formula	system	method	remark	net Mo growth per cycle (100 °C) [atoms/nm²]	net Mo growth per cycle (200 °C) [atoms/nm²]
thermal (plasma-free) ALD of Mo on Mo(110), MoBr₄ + HCOOH chemistry	doses: 10 Pa for 2 s then 100 Pa for 10 s, with 5 s purges	a mean-field microkinetic model on RPBE//rev-vdW-DF2 (worse than guessing on published processes)	this model missed its lab check; no growth of Mo; that may be false, as this functional puts deposition too far uphill	0.00	0.00